At the r2SCAN+rVV10 level, H4MnO2F2 [C2/m, no. 12] shows a density of 2.753 g/cm³, a mean distance to the nearest neighbour of 1.262 Å, a lattice constant a of 6.327 Å, a lattice constant b of 7.773 Å, a lattice constant c of 3.231 Å and a β of the conventional cell of 101.7 °. At the LDA level, AuCu5Sn2 [Pmm2, no. 25] shows a density of states within about 0.2 eV of the Fermi level of 0.263 states/eV per atom. At the M06-2X level, C4H12I4N2 [P-1] shows a calculated smallest direct gap of 5.109 eV. At the RPA@PBEsol level, Ta2Cr3Ru [R-3m, no. 166] (remark: doubtful: it includes the strain energy of another functional's geometry) shows a formation energy of -0.1 eV/atom. According to HSE06+D3, CTe2 [Pbcn, no. 60] (-2.4% biaxial strain in the (001) plane) has a volume of 37 Å³/atom. At the r2SCAN+D3(BJ) level, Hf2ZrNbS8 [P3m1, no. 156] (at 4 GPa) shows a lattice constant a of 3.519 Å, a lattice constant c of 22.22 Å, a density of 5.560 g/cm³, a mean distance to the nearest neighbour of 2.505 Å, a shortest distance from Zr to its first shell of neighbours of 2.522 Å and a longest distance from Zr to its first shell of neighbours of 2.523 Å. According to r2SCAN, NbCu2 [Immm, no. 71] (remark: without LO-TO splitting) has a highest zone-center phonon frequency of 231 cm-1. At the HSE06+BSE level, CHI3 [P63] (at 3 GPa) shows a binding energy of the lowest direct exciton of 0.538 eV.